DFT results

PBE predicts that CoNiGe$_2$ in #26 ((100) in-plane biaxial strain of +2%, no out-of-plane cell relaxation) has a DOS within ~0.2 eV of E$_F$ of 0.411 states/eV per atom, an E$_{strain}$ of 10.37 meV atom⁻¹ and a mean in-plane normal stress in the tension-positive convention of 5.745 GPa. LDA gives cubic Laves phase lanthanum dialuminide (pressurized to 4.5 GPa) a DOS within ~0.2 eV of E$_F$ of 0.606 states/eV per atom.